1. KMg2Cd2As3 (R-3m): DFT-LDA volume 24.3 Å^3/atom
2. CuAgIn4 (P4/mmm): HSEsol compression modulus 67 GPa
3. Ga2NP (P3m1), (10-10) in-plane biaxial strain of +1.2%: r²SCAN volume 15.9 Å^3/atom
4. ordered GaSb0.875As0.125 (F-43m): HSE calculated band gap E_g 0.32 eV
5. Ga5AlAs6 (C222): GGA-PBEsol (remark: without LO-TO splitting) highest optical phonon frequency at Γ 357 cm-1
6. Na2AlF5 (P4/mmm): DFT-LDA lowest Γ-point phonon frequency excluding acoustic modes (imaginary reported as negative) -91.73 cm-1
7. SrSn2SbAs (C2/m): HSE enthalpy of mixing ΔH_mix from the R-3m end members SrSn2Sb2 and SrSn2As2 17.55 meV per atom
8. ZnY2Sc (P4/mmm): PET-MAD-S 1.6 (machine-learned potential) volume 26.0 Å^3/atom
9. K4SeTe (R-3m): HSE calculated E_g (direct) 2.780 eV
10. B4P2AsSb (P3m1): GGA-PBEsol formation energy -0.02 eV/atom
11. Pb2Fe2OS2F2 (I4/mmm), -2% biaxial strain in the (001) plane: BEEF-vdW DOS within ~0.2 eV of E_F 0.367 states/eV per atom, spin polarisation near the Fermi level -49.50 %, maximum local spin moment 3.385 μ_B, strain energy 7.078 meV per atom, mean in-plane normal stress in the tension-positive convention -3.226 GPa
12. Ag3NiAl4 (P4/mmm): MACE-MPA-0 (machine-learned potential) Hill shear modulus 23.10 GPa, VRH Young's modulus 63.80 GPa, stiffness matrix element C11 125.7 GPa, stiffness matrix element C12 73.37 GPa, stiffness matrix element C13 76.48 GPa, stiffness matrix element C33 103.8 GPa
13. ordered Mg0.4Zn0.6Te (I-4m2), +0.75% [110] uniaxial strain: r²SCAN ⟨ε_⊥⟩ -0.277 %
14. Y3H3I2ClBr3 (Cm): r2SCAN+D3(BJ) volume 23.6 Å^3/atom
15. Zr2HfS2Se4 (P3m1): HISS calculated E_g (direct) 2.088 eV
16. In2GaAl3P6 (P31m): GW (G0W0 from PBEsol) calculated E_g (direct) 2.366 eV